Simulation summary

Cs2CoF6 (space group Fm-3m), neutral vacancy on the Co sublattice / r²SCAN+U / total magnetic moment difference (cell with one vacancy minus perfect cell) 1 Bohr magnetons
Li10Co(AsO4)4 (space group Pm), neutral vacancy on the O sublattice / r²SCAN+U / total magnetic moment difference (cell with one vacancy minus perfect cell) 0.00 Bohr magnetons
MgZn2S3 (space group Cmc21), neutral vacancy on the Mg sublattice / r²SCAN / total magnetic moment difference (cell with one vacancy minus perfect cell) 2 Bohr magnetons
Hf2Zr3Nb3N8 (space group Im-3m), neutral vacancy on the N sublattice / r²SCAN / total magnetic moment difference (cell with one vacancy minus perfect cell) 0.00 Bohr magnetons
CaHf8Zr12Nb6N27 (space group Fm-3m), neutral vacancy on the N sublattice / GGA-PBEsol / total magnetic moment difference (cell with one vacancy minus perfect cell) 0.00 Bohr magnetons
Tl2Ir2O7 (space group Imma), neutral vacancy on the O sublattice / r²SCAN / total magnetic moment difference (cell with one vacancy minus perfect cell) -7.24 Bohr magnetons
La3TbAu2As4 (space group R-3m), neutral vacancy on the Tb sublattice / r²SCAN (remark: 4f moments left out) / total magnetic moment difference (cell with one vacancy minus perfect cell) 0.00 Bohr magnetons
KAg3Ge4Si3S12 (space group P-43n), neutral Ge vacancy / r²SCAN+rVV10 / total magnetic moment difference (cell with one vacancy minus perfect cell) 2 Bohr magnetons
Ba10Au3I17 (space group P21/m), neutral vacancy on the I sublattice / r²SCAN+rVV10 / total magnetic moment difference (cell with one vacancy minus perfect cell) 1 Bohr magnetons
NiHf(BO3)2 (space group C2/c), neutral O vacancy / r²SCAN+U / total magnetic moment difference (cell with one vacancy minus perfect cell) 0.00 Bohr magnetons
Pd17Se15 (space group Pm-3m), neutral Se vacancy / r²SCAN / total magnetic moment difference (cell with one vacancy minus perfect cell) 0.00 Bohr magnetons
Nd24C2O35 (space group P-1), neutral Nd vacancy / r²SCAN (remark: 4f moments left out) / total magnetic moment difference (cell with one vacancy minus perfect cell) 1 Bohr magnetons
ZnScZr2N2 (space group P63/mmc), neutral vacancy on the N sublattice / r²SCAN / total magnetic moment difference (cell with one vacancy minus perfect cell) 0.75 Bohr magnetons
LuBiO2 (space group R-3m), neutral vacancy on the O sublattice / GGA-PBEsol / total magnetic moment difference (cell with one vacancy minus perfect cell) 0.00 Bohr magnetons
Al32AsP31 (space group Pm), neutral vacancy on the Al sublattice / r²SCAN / total magnetic moment difference (cell with one vacancy minus perfect cell) 1 Bohr magnetons
CdInAsTe (space group R3m), neutral vacancy on the In sublattice / r²SCAN+rVV10 / total magnetic moment difference (cell with one vacancy minus perfect cell) 0.00 Bohr magnetons
Na8La10N2S17 (space group Cm), neutral vacancy on the La sublattice / r²SCAN / total magnetic moment difference (cell with one vacancy minus perfect cell) 1 Bohr magnetons
Ba8LaZn3Ta6O27 (space group P-31m), neutral vacancy on the O sublattice / r²SCAN / total magnetic moment difference (cell with one vacancy minus perfect cell) 1.95 Bohr magnetons
WTe2 (space group Pmn21), neutral vacancy on the Te sublattice / r²SCAN+rVV10 / total magnetic moment difference (cell with one vacancy minus perfect cell) 0.00 Bohr magnetons
Mg2Zn22S23 (space group Pm), neutral vacancy on the Zn sublattice / r²SCAN / total magnetic moment difference (cell with one vacancy minus perfect cell) 0.00 Bohr magnetons
Cd2Zn2PSe2Br (space group P2221), neutral vacancy on the Cd sublattice / r²SCANh / total magnetic moment difference (cell with one vacancy minus perfect cell) 0.00 Bohr magnetons
Bi2SeS2 (space group R-3m), neutral Bi vacancy / r²SCAN+rVV10 / total magnetic moment difference (cell with one vacancy minus perfect cell) 1 Bohr magnetons
ZnSiSe2 (space group Pnma), neutral Zn vacancy / r²SCAN+rVV10 / total magnetic moment difference (cell with one vacancy minus perfect cell) 0.00 Bohr magnetons
LiSrCdAsS (space group P-3m1), neutral S vacancy / r²SCAN+rVV10 / total magnetic moment difference (cell with one vacancy minus perfect cell) 0.00 Bohr magnetons
TlCu4S3 (space group P4/mmm), neutral vacancy on the Cu sublattice / r²SCAN / total magnetic moment difference (cell with one vacancy minus perfect cell) 0.00 Bohr magnetons
Mn8TaSi7N16 (space group I-4), neutral vacancy on the N sublattice / r²SCAN / total magnetic moment difference (cell with one vacancy minus perfect cell) -3 Bohr magnetons
TaNiGa (space group Pnma), neutral vacancy on the Ni sublattice / r²SCAN / total magnetic moment difference (cell with one vacancy minus perfect cell) 0.00 Bohr magnetons
NdAg2In (space group Fm-3m), neutral In vacancy / r²SCAN (remark: 4f moments left out) / total magnetic moment difference (cell with one vacancy minus perfect cell) 0.00 Bohr magnetons
Ti2CN (space group P4/mmm), neutral vacancy on the N sublattice / r²SCAN / total magnetic moment difference (cell with one vacancy minus perfect cell) 0.00 Bohr magnetons
Co2AlB2 (space group Cmmm), neutral Al vacancy / r²SCAN / total magnetic moment difference (cell with one vacancy minus perfect cell) 0.13 Bohr magnetons
Li3BiZn2O6 (space group C2/m), neutral vacancy on the O sublattice / r²SCAN / total magnetic moment difference (cell with one vacancy minus perfect cell) 0.00 Bohr magnetons
LiSr3AlSb2Se2 (space group P2/m), neutral vacancy on the Se sublattice / r²SCAN / total magnetic moment difference (cell with one vacancy minus perfect cell) 0.00 Bohr magnetons